Computed values

tetragonal Zr-Ir-Pt-Ag compound Zr₈IrPt₁₅Ag₈ (No. 119) / r2SCAN+SOC / density of states within about 0.4 eV of the Fermi energy 0.364 states/eV per atom
rhombohedral C₂N₂Nb₃Ti (No. 160), neutral Va_N center (next to 3 Nb and 3 Ti), 32-atom cell, μi = μi(pure element) / PET-MAD-S 1.6 (machine-learned potential) / E_f 2.07 eV
MnFe2Co (P-6m2) / DFT (PBEsol) / lowest q = 0 optical phonon frequency ν_opt (minus sign if imaginary) 143.2 cm-1
Ni3N (P6322), (11-20) surface, 9.1 Å film / DFT (PBEsol) / work function 4.64 eV
tetragonal Nb-Au compound NbAu₂ (No. 139) / PET-OMat-S (machine-learned potential) / c44 59.13 GPa / Hill-averaged Poisson ratio 0.356 / isotropic aggregate VP 3.752 km/s / S-wave velocity of the polycrystalline material 1.772 km/s / θD from the mean sound velocity 227.2 K
monoclinic titanium zinc antimonide Ti₁₀ZnSb₅ (No. 5), neutral Ti_Sb center (next to 10 Ti), 32-site supercell / hybrid DFT (HSE06) (remark: doubtful: the average over energy may be far from the value at the Fermi level itself, and can even change the other way) / density of states within about 0.4 eV of the Fermi energy 0.566 states/eV per atom
orthorhombic platinum germanide Pt₂Ge (No. 62) / DFT (PBEsol) / volume per atom 15.3 A^3/atom
triclinic BrCl₂HfI₃Zr (No. 1) / r2SCAN+D3(BJ) / volumetric mass density 4.860 g/cm^3 / ⟨dNN⟩ 2.671 angstrom / unit-cell edge length a 6.287 angstrom / length of lattice vector b 6.765 angstrom / lattice parameter c 7.247 angstrom / average distance d_avg from I to the 2 nearest atoms 2.881 angstrom
trigonal lanthanum zirconium palladium antimonide LaZrPd₂Sb₂ (101̄0) (No. 164), 7.9 Å slab / DFT (r2SCAN) / density of states within about 0.2 eV of the Fermi energy 0.557 states/eV per atom
Li2HgHF6 (C2/m), (100) surface, 11.2 Å film / DFT (r2SCAN) / surface energy per unit area 0.27 J/m²
orthorhombic ClScSe (No. 59) / HISS / electron effective mass m* 1.88 m₀
monoclinic rubidium chromium tin selenide RbCrSnSe₄ (No. 6), neutral Va_Se center (site 3 of 4), 28-site supercell / HISS / calculated maximum bandgap in the neighbourhood of the Fermi energy 0.484 eV / calculated occupied-unoccupied gap 0.484 eV / net spin magnetisation per cell 12 μ_B / largest local magnetic moment (spin contribution) 3.311 μ_B
cubic Hf-Pd-Cu-In compound HfPdCuIn (1 1 0) (No. 216), 11.3 Å slab / DFT (PBEsol) / density of states within about 0.2 eV of the Fermi energy 0.570 states/eV per atom
trigonal Mo-Ru-Co compound Mo₂Ru₃Co₂ (No. 156), W_Mo center (site 2 of 4), doped with 25% tungsten / DFT (r2SCAN) / density of states within about 0.4 eV of the Fermi energy 0.943 states/eV per atom / spin polarization near EF -21.46 % / net spin magnetisation per cell 6.811 μ_B / largest local magnetic moment (spin contribution) 2.024 μ_B
Mo₄S₅Se₂Te, neutral Va_Se center (site 2 of 2) in a sheet, 36-site supercell / DFT (PBEsol) (remark: doubtful) / VBM depth below vacuum 5.32 eV
orthorhombic Zr-Ni-Pt compound ZrNi₆Pt₂ (No. 71) / SevenNet-0 (machine-learned potential) / modulus of rigidity (Hill average) 50.70 GPa / Hill-averaged Young's modulus 139.7 GPa / highest Γ-point phonon frequency of the simulation cell 229.6 cm-1 / mixing energy relative to ZrPt₈ and ZrNi₈ in the I4/mmm structure -38.36 meV/atom / Hill-averaged Poisson ratio 0.378 / isotropic aggregate VP 4.658 km/s